We ran r2SCAN+rVV10 on antimony-doped ZrO2, antipolar orthorhombic phase (Pbca), 6.25% of cation sites doped, 1.56% of oxygen sites vacant as compensation (fully relaxed Zr30Sb2O63 supercell, one special quasi-random structure) and found that its average Bader charge of Sb is 2.03 e, its average Bader charge of Zr is 2.69 e and its average Bader charge of O is -1.34 e.
We ran r2SCAN+rVV10 on Sb-doped polar orthorhombic Hf0.5Zr0.5O2 (Pca2₁) with Sb on 6.25% of cation sites and charge-compensating vacancies on 1.56% of O sites (fully relaxed Hf15Zr15Sb2O63 supercell, one special quasi-random structure) and found that its average Bader charge of Sb is 2.02 e, its average Bader charge of Hf is 2.73 e, its average Bader charge of Zr is 2.69 e and its average Bader charge of O is -1.35 e.
When antimony-doped ZrO2, antipolar orthorhombic phase (Pbca), 18.8% of cation sites doped, 4.69% of oxygen sites vacant as compensation (fully relaxed Zr26Sb6O61 supercell, one special quasi-random structure) is calculated with r2SCAN+rVV10 (remark: a more distorted form of the stress-free antipolar phase is lower), the average Bader charge of Sb is 1.99 e, the average Bader charge of Zr is 2.68 e and the average Bader charge of O is -1.34 e.